Computed values

HSE06 run on 3C-SiC (F-43m), Ir on Si's site, charge +1 (remark: from a small supercell, whose images affect the defect strongly) finished: onsite force constant Φ_ii of the iridium atom along any direction = 24.4 eV/Å²